Calculated properties

crystal, system, functional, remark, result
reaction Ru(acac)3* → Ru(CH3C(O)CHC(CH2)O)(acac)2* + H* on Ru(10-15) precovered with 8.9 H per nm², "1.69 nm² cell, acac: acetylacetonate", r2SCAN+rVV10//rev-vdW-DF2, the same calculation in rev-vdW-DF2 missed its lab check on clean surfaces' barriers, "intrinsic activation energy of the surface step, from the adsorbed reactant 0.12 eV; TS energy vs. gas-phase reactant -4.27 eV; difference in gas-referenced transition-state energy between the covered and clean surfaces (covered − clean) 1.71 eV"
reaction Ni(tmeda)Cl* → Ni(tmeda)* + Cl* on Al-terminated Ni2Al3(10-11), tmeda: tetramethylethylenediamine, RPBE//rev-vdW-DF2, -, "intrinsic activation energy of the surface step, from the adsorbed reactant 0.16 eV"